{"compound": "MnTi2S4", "space_group": "C2/m", "method": "r2SCAN meta-GGA", "E_form [eV per atom]": -1.49}
{"compound": "Gd5Pt2In4", "space_group": "Pbam", "method": "r2SCAN meta-GGA", "E_form [eV per atom]": -0.90}
{"compound": "MnPt12Al3", "space_group": "P4/mmm", "method": "r2SCAN meta-GGA", "E_form [eV per atom]": -0.66}
{"compound": "Sc2InSb", "space_group": "I-4m2", "method": "r2SCAN meta-GGA", "E_form [eV per atom]": -0.70}
{"compound": "Rb2Mg2SeS2", "space_group": "C2/m", "method": "r2SCAN+rVV10", "E_form [eV per atom]": -1.51}
{"compound": "Ti4CON2", "space_group": "P2/m", "method": "r2SCAN meta-GGA", "E_form [eV per atom]": -1.94}
{"compound": "LuRuAsO", "space_group": "P4/nmm", "method": "r2SCAN meta-GGA", "E_form [eV per atom]": -1.99}
{"compound": "KNaGa2Br8", "space_group": "R-3", "method": "r2SCAN+rVV10", "E_form [eV per atom]": -1.29}
{"compound": "Ru3Rh", "space_group": "P-6m2", "method": "r2SCAN meta-GGA", "E_form [eV per atom]": 0.00}
{"compound": "ScGaAl2O6", "space_group": "C2/c", "method": "r2SCAN meta-GGA", "E_form [eV per atom]": -3.08}
{"compound": "RbK2YCl6", "space_group": "R3", "method": "r2SCAN+rVV10", "E_form [eV per atom]": -2.47}
{"compound": "Ni3Cu3Ga2", "space_group": "Pmmm", "method": "r2SCAN meta-GGA", "E_form [eV per atom]": -0.22}
{"compound": "Y2MgPdO6", "space_group": "R-3", "method": "r2SCAN meta-GGA", "E_form [eV per atom]": -2.66}
{"compound": "Ba3Sr2Mg3", "space_group": "Immm", "method": "r2SCAN meta-GGA", "E_form [eV per atom]": -0.03}
{"compound": "SrTeO3", "space_group": "R-3", "method": "r2SCAN+rVV10", "E_form [eV per atom]": -2.05}
{"compound": "Ni6RuCu", "space_group": "P4/mmm", "method": "r2SCAN meta-GGA", "E_form [eV per atom]": 0.06}
{"compound": "LiHfCoSn", "space_group": "F-43m", "method": "r2SCAN meta-GGA", "E_form [eV per atom]": -0.40}
{"compound": "Ga2CrCl8", "space_group": "C2/m", "method": "r2SCAN+U+rVV10", "E_form [eV per atom]": -1.31}
{"compound": "Cs2Pa3PuO12", "space_group": "R-3m", "method": "r2SCAN meta-GGA", "E_form [eV per atom]": -3.19}
{"compound": "Li4PdCd", "space_group": "Cmcm", "method": "r2SCAN meta-GGA", "E_form [eV per atom]": -0.27}
{"compound": "Pd4Cu4Au", "space_group": "I4/mmm", "method": "r2SCAN meta-GGA", "E_form [eV per atom]": -0.08}
{"compound": "La4FeAu", "space_group": "C2/c", "method": "r2SCAN meta-GGA", "E_form [eV per atom]": -0.21}
{"compound": "KInCr2O8", "space_group": "R-3", "method": "r2SCAN meta-GGA", "E_form [eV per atom]": -1.93}
{"compound": "BaAgAuS2", "space_group": "Cmme", "method": "r2SCAN meta-GGA", "E_form [eV per atom]": -1.05}
{"compound": "Ce3Pb4Sn3", "space_group": "Cmmm", "method": "r2SCAN meta-GGA", "E_form [eV per atom]": -0.58}
{"compound": "Ba2CeCu2Te5", "space_group": "C2/m", "method": "r2SCAN+rVV10", "E_form [eV per atom]": -1.32}
{"compound": "CrNiRhPt", "space_group": "Pmmm", "method": "r2SCAN meta-GGA", "E_form [eV per atom]": -0.20}
{"compound": "AgSe3", "space_group": "I4/mmm", "method": "r2SCAN meta-GGA", "E_form [eV per atom]": 0.04}
{"compound": "NiPd2Al3", "space_group": "P4/mmm", "method": "r2SCAN meta-GGA", "E_form [eV per atom]": -0.81}
{"compound": "CaCu3Zn2", "space_group": "Cmcm", "method": "r2SCAN meta-GGA", "E_form [eV per atom]": -0.16}
{"compound": "ZrNi6In", "space_group": "P4/mmm", "method": "r2SCAN meta-GGA", "E_form [eV per atom]": -0.24}
{"compound": "Sr2MnO3S", "space_group": "P4/nmm", "method": "r2SCAN meta-GGA", "E_form [eV per atom]": -2.46}